Simulation summary

We ran r²SCAN on La$_2$ScSnC [#123] and found that its Drude plasma energy ħΩ_p is 2.82 eV, its Fermi-surface rms average of v$_F$ is 3.48 ×10⁵ m/s, its bulk resistivity × electron mean free path is 22.3 ×10⁻¹⁶ Ω m², its minimum plasma frequency is 2.69 eV, its largest principal plasma frequency is 3.05 eV and its resistivity scaling figure of merit ρλ for the best axis is 19.7 ×10⁻¹⁶ Ω m².
We ran r²SCAN on LaFeSi$_2$ [#166] and found that its Drude plasma energy ħΩ_p is 2.99 eV, its Fermi-surface rms average of v$_F$ is 3.60 ×10⁵ m/s, its bulk resistivity × electron mean free path is 21.2 ×10⁻¹⁶ Ω m², its minimum plasma frequency is 2.14 eV, its largest principal plasma frequency is 3.34 eV and its resistivity scaling figure of merit ρλ for the best axis is 17.5 ×10⁻¹⁶ Ω m².
We ran r2SCAN+rVV10 on CoPdSe$_4$ [#10] and found that its Drude plasma energy ħΩ_p is 3.76 eV, its Fermi-surface rms average of v$_F$ is 6.28 ×10⁵ m/s, its bulk resistivity × electron mean free path is 23.5 ×10⁻¹⁶ Ω m², its minimum plasma frequency is 2.70 eV, its largest principal plasma frequency is 4.73 eV and its resistivity scaling figure of merit ρλ for the best axis is 15.9 ×10⁻¹⁶ Ω m².
When Sr$_2$Zn$_3$In [#69] is calculated with r²SCAN, the Drude plasma energy ħΩ_p is 4.30 eV, the Fermi-surface rms average of v$_F$ is 5.20 ×10⁵ m/s, the bulk resistivity × electron mean free path is 15.4 ×10⁻¹⁶ Ω m², the minimum plasma frequency is 3.45 eV, the largest principal plasma frequency is 4.71 eV and the resistivity scaling figure of merit ρλ for the best axis is 13.3 ×10⁻¹⁶ Ω m².